Simulation summary

When the gas-phase reaction Cu(dmap)2 + NH3 → Cu(NH2)(dmap) + Hdmap (dmap: 1-dimethylamino-2-propoxo) is calculated with PBE0-D3(BJ) (remark: not checked against measurements), the reaction enthalpy ΔH$_{r}$ at T = 298 K is 101.4 kJ/mol and the reaction entropy ΔS$_{r}$ (298 K, 1 bar) is 71 J/(mol K). We ran PBE0-D3(BJ) on the gas-phase reaction Ru(Me-amd)2 + H2O → Ru(OH)(Me-amd) + HMe-amd (Me-amd: N,N'-dimethylacetamidinato) (remark: not checked against measurements) and found that its reaction enthalpy ΔH$_{r}$ at T = 298 K is 127.7 kJ/mol and its reaction entropy ΔS$_{r}$ (298 K, 1 bar) is 45 J/(mol K). We ran CCSD(T)//PBE0-D3(BJ) on the gas-phase reaction Si(CH3)3(N(C(CH3)(NCH3))(CH3)) → HMe-amd + Si(CH2)(CH3)2 (HMe-amd: N,N'-dimethylacetamidine) (remark: not checked against measurements) and found that its reaction enthalpy Δ$_{r}$H at T = 298 K is 264.1 kJ/mol. When the oxidative addition reaction Ni(CO)$_{3}$ + NH$_{3}$ → NiH(NH$_{2}$)(CO)$_{3}$ in the gas phase is calculated with r²SCAN-D4//ωB97X-D3(BJ) (remark: the same calculation in ωB97M-V missed its lab check on transition metals' reaction enthalpies; a species has a lower, rearranged form), the enthalpy change of the reaction at 298 K is 131.8 kJ/mol. We ran ωB97M-V//PBE0-D3(BJ) on the gas-phase reaction Mo(thd)3 + NH3 → Mo(NH2)(thd)2 + Hthd (thd: 2,2,6,6-tetramethyl-3,5-heptanedionato) (remark: not checked against measurements) and found that its reaction enthalpy ΔH$_{r}$ at T = 298 K is 173.5 kJ/mol, its ΔG$_{rxn}$ at 298 K and 1 bar is 156 kJ/mol, its ΔG$_{rxn}$ at 500 K and 1 bar is 143 kJ/mol and its ΔG$_{rxn}$ at 700 K and 1 bar is 129 kJ/mol. When the gas-phase ligand exchange Ti(N(CH3)2)3Cp + AlH3 → TiH(N(CH3)2)2Cp + AlH2(N(CH3)2) is calculated with PBE0-D3(BJ)//ωB97X-D3(BJ) (remark: not checked against measurements), the enthalpy change of the reaction at 298 K is -23.7 kJ/mol. When GeH$_{4}$ + HCOOH → GeH$_{3}$OCHO + H$_{2}$ (gas-phase protonolysis) is calculated with r²SCAN-D4//ωB97X-D3(BJ), the enthalpy change of the reaction at 298 K is -27.4 kJ/mol. We ran ωB97M(2)//PBE0-D3(BJ) on the gas-phase reaction TeH(NEt2) → TeH(NHEt) + C2H4 (remark: not checked against measurements) and found that its reaction enthalpy ΔH$_{r}$ at T = 298 K is 79.7 kJ/mol. We ran r²SCAN-D4//PBE0-D3(BJ) on the gas-phase reaction Sc(MeCp)3 → ScH(MeCp)2 + cyclo[C(CH2)CHCHCHCH] (remark: not checked against measurements) and found that its reaction enthalpy Δ$_{r}$H at T = 298 K is 229.4 kJ/mol. When the gas-phase reaction CH3C(CH3)C(CH3)CH3 → CH3C(CH2)C(CH3)CH3 + H is calculated with r²SCAN-D4//PBE0-D3(BJ) (remark: not checked against measurements), the reaction enthalpy Δ$_{r}$H at T = 298 K is 330.8 kJ/mol. When the gas-phase abstraction Ru(C6H6)(chd) + H → Ru(cyclo[CH2CHCHCHCHCH])(C6H6) + H2 (chd: 1,3-cyclohexadiene) is calculated with r²SCAN-D4//ωB97X-D3(BJ) (remark: the same calculation in ωB97M-V missed its lab check on transition metals' reaction enthalpies), the enthalpy change of the reaction at 298 K is -84.8 kJ/mol. We ran CCSD(T)//ωB97X-D3(BJ) on the exchange reaction Ti(CH$_{3}$)Cl$_{3}$(g) + Si$_{2}$H$_{6}$(g) → TiHCl$_{3}$(g) + CH$_{3}$SiH$_{2}$SiH$_{3}$(g) (remark: not checked against measurements) and found that its enthalpy change of the reaction at 298 K is 23.4 kJ/mol. We ran optB88-vdW//PBE0-D3(BJ) on the gas-phase reaction Cu(iPr-amd) → Cu(CH3) + CH3CH(CH3)NC(CH3)NCHCH3 (iPr-amd: N,N'-diisopropylacetamidinate) (remark: not checked against measurements) and found that its reaction enthalpy Δ$_{r}$H at T = 298 K is 103.2 kJ/mol. We ran ωB97M(2)//PBE0-D3(BJ) on the gas-phase reaction MoCl5 → MoCl4 + Cl and found that its reaction enthalpy Δ$_{r}$H at T = 298 K is 185.4 kJ/mol. We ran CCSD(T)//PBE0-D3(BJ) on the gas-phase reaction SiMe3(NMe2) + HF → SiMe3F + HNMe2 (remark: not checked against measurements) and found that its reaction enthalpy ΔH$_{r}$ at T = 298 K is -92.5 kJ/mol. When the gas-phase reaction Ta(tBu)Cl4 → TaHCl4 + Me2C=CH2 is calculated with r²SCAN-D4//PBE0-D3(BJ) (remark: not checked against measurements), the reaction enthalpy ΔH$_{r}$ at T = 298 K is 86.2 kJ/mol. We ran r²SCAN-D4//PBE0-D3(BJ) on the gas-phase reaction Al(CH3CH(CH2)CH3)2(acac) → Al(CH3CH(CH2)CH3)(acac)(CH3) + CH3CHCH2 (acac: acetylacetonate) (remark: not checked against measurements) and found that its reaction enthalpy Δ$_{r}$H at T = 298 K is 79.0 kJ/mol. When the gas-phase reaction CH2CCHC(CH2)OH → CH2CCHCCH + H2O is calculated with ωB97M(2)//PBE0-D3(BJ) (remark: not checked against measurements), the reaction enthalpy Δ$_{r}$H at T = 298 K is 127.8 kJ/mol. We ran ωB97M-V//ωB97X-D3(BJ) on the exchange reaction MoI$_{4}$(g) + AlH(CH$_{3}$)$_{2}$(g) → MoHI$_{3}$(g) + Al(CH$_{3}$)$_{2}$I(g) (remark: not checked against measurements) and found that its enthalpy change of the reaction at 298 K is -41.4 kJ/mol, its reaction free energy ΔG at 100 °C and 1 bar is -51.0 kJ/mol, its reaction free energy ΔG at 200 °C and 1 bar is -54.2 kJ/mol, its reaction free energy ΔG at 300 °C and 1 bar is -57.6 kJ/mol and its reaction free energy ΔG at 400 °C and 1 bar is -61.1 kJ/mol. When the gas-phase reaction CH3CH(OH)CH2NCH2 → CH3CHOH + CH2NCH2 is calculated with r²SCAN+rVV10//PBE0-D3(BJ) (remark: not checked against measurements), the reaction enthalpy Δ$_{r}$H at T = 298 K is 272.7 kJ/mol. We ran CCSD(T)//PBE0-D3(BJ) on the gas-phase reaction TaHBr4 → TaBr3 + HBr (remark: not checked against measurements; a ground state's spin is unsure) and found that its reaction enthalpy ΔH$_{r}$ at T = 298 K is 245.6 kJ/mol. We ran CCSD(T)//PBE0-D3(BJ) on the gas-phase reaction Ge(OEt)4 + NH3 → Ge(NH2)(OEt)3 + EtOH (remark: not checked against measurements) and found that its reaction enthalpy ΔH$_{r}$ at T = 298 K is 28.8 kJ/mol. We ran ωB97M(2)//PBE0-D3(BJ) on the gas-phase reaction Mo(NEtMe)6 → MoH(NEtMe)5 + MeN=CHMe (remark: not checked against measurements) and found that its reaction enthalpy ΔH$_{r}$ at T = 298 K is 127.9 kJ/mol. When the gas-phase reaction OCHNCO → NHCO + CO is calculated with rev-vdW-DF2//PBE0-D3(BJ) (remark: not checked against measurements), the reaction enthalpy Δ$_{r}$H at T = 298 K is 29.5 kJ/mol. We ran CCSD(T)//PBE0-D3(BJ) on the gas-phase reaction SiI2(CH3)2 → SiI2CH3 + CH3 (remark: not checked against measurements) and found that its reaction enthalpy Δ$_{r}$H at T = 298 K is 368.5 kJ/mol. We ran r²SCAN-D4//PBE0-D3(BJ) on the gas-phase reaction Cd(OtBu)2 → Cd(OH)(OtBu) + Me2C=CH2 (remark: not checked against measurements) and found that its reaction enthalpy ΔH$_{r}$ at T = 298 K is 66.8 kJ/mol. We ran CCSD(T)//ωB97X-D3(BJ) on the exchange reaction HfCl$_{4}$(g) + Al(CH$_{3}$)$_{3}$(g) → Hf(CH$_{3}$)Cl$_{3}$(g) + Al(CH$_{3}$)$_{2}$Cl(g) (remark: not checked against measurements) and found that its enthalpy change of the reaction at 298 K is 12.3 kJ/mol. When the homogeneous gas reaction SiH$_{2}$I$_{2}$ + SiH$_{3}$ → SiH$_{2}$I + SiH$_{3}$I (abstraction route) is calculated with ωB97M-V//ωB97X-D3(BJ), the enthalpy change of the reaction at 298 K is -8.4 kJ/mol, the reaction free energy ΔG at 100 °C and 1 bar is -12.6 kJ/mol, the reaction free energy ΔG at 200 °C and 1 bar is -13.9 kJ/mol, the reaction free energy ΔG at 300 °C and 1 bar is -15.2 kJ/mol and the reaction free energy ΔG at 400 °C and 1 bar is -16.6 kJ/mol. We ran PW6B95-D3(BJ)//ωB97X-D3(BJ) on the gas-phase ligand exchange Rh(CH2CHCH2)(CO)2 + SiH2Cl2 → RhCl(CO)2 + SiH2ClCH2CHCH2 (remark: not checked against measurements) and found that its enthalpy change of the reaction at 298 K is 115.1 kJ/mol. When the gas-phase reaction Si(NMe2)3(NEt2) → Si(NHEt)(NMe2)3 + C2H4 is calculated with ωB97M(2)//PBE0-D3(BJ) (remark: not checked against measurements), the reaction enthalpy ΔH$_{r}$ at T = 298 K is 77.0 kJ/mol. We ran CCSD(T)//PBE0-D3(BJ) on the gas-phase reaction SeH(NHMe) → Se + MeNH2 (remark: not checked against measurements) and found that its reaction enthalpy ΔH$_{r}$ at T = 298 K is 114.8 kJ/mol. We ran r²SCAN-D4//PBE0-D3(BJ) on the gas-phase reaction Ti(NMe2)4 + NH3 → Ti(NH2)(NMe2)3 + HNMe2 (remark: not checked against measurements) and found that its reaction enthalpy ΔH$_{r}$ at T = 298 K is 13.7 kJ/mol.